We ran LAK on r2SCAN geometries on an In atom (bonded to 5 O at 2.03 to 2.29 Å) in low-density non-crystalline InGaZnO4 (mass density 5.53 g/cm³) (non-defective cell, melt-quench realization 4) (remark: such values missed their lab check, which had only other elements; a learned potential made the glass) and found that its ¹¹⁵In NQCC (C_Q) is -213 MHz.